EtOH adsorbed on Pt(111), with a quarter layer of O in fcc hollows (2×2), molecular adsorption, coverage 0.94 nm⁻² by rev-vdW-DF2 => shortest bond from adsorbate O to surface Pt 2.33 Å